Simulation summary

## MgZn5O6 in P3m1, -2% biaxial strain in the (0001) plane
PBEsol results
mean electron effective mass: 0.18 electron masses

## BaSrZrSnO6 in P42/mmc
MACE-MPA-0 (machine-learned potential) results
formation energy: -2.85 eV per atom

## ordered W0.5Mo0.5S2 in P-6m2
vdW-DF results
volume: 19.8 Å³ per atom

## ordered Ge0.5Si0.5O2 in C2, +1% biaxial strain in the (010) plane
HSE06 results
calculated smallest direct gap: 5.706 eV

## Sc2InGaO6 in R32, R32 order with 0% unlike pairs
PBE results
density: 5.204 g/cm³
mean distance to the nearest neighbour: 2.040 Å
lattice constant a: 5.329 Å
lattice constant c: 28.84 Å

## Fe2AlO4 spinel in Fd-3m
r2SCAN results
net magnetic moment: 1.29 μB per atom

## Ag2NiSn in Fm-3m
LDA results
remark: without LO-TO splitting
highest zone-center phonon frequency: 178 cm⁻¹

## Li3Bi in P63/mmc, +0.8% uniaxial strain along [11-20]
mBJ results
calculated band gap: 1.10 eV
measured: unstrained Li3Bi (Fm-3m): band gap 0.7 eV (thermal gap)

## KLiTe in P4/nmm, +1% biaxial strain in the (001) plane
PBE results
strain normal to the (001) plane: -0.887 %

## WNb3S7Se in P3m1, at 3 GPa
WC results
remark: doubtful
density of states within about 0.4 eV of the Fermi level: 0.533 states/eV per atom

## PdPt2Ni9 in P4/mmm
EAM (force field) results
volume: 11.6 Å³ per atom

## LaCuGa3 in I-4m2
LDA results
density of states within about 0.2 eV of the Fermi level: 0.274 states/eV per atom